First-principles data

Compound  System  Method  Minimum Cl-Cu distance from the solute [angstrom]  Q_Bader(Cl solute) [e]  Voronoi volume V_V of solute Cl [Å^3]
Cl-doped Σ13 (510)[001] symmetric tilt grain boundary in fcc Cu  preferred segregation site, areal solute density 1/0.98 nm⁻²  DFT (r2SCAN)  2.25  -0.61  14.6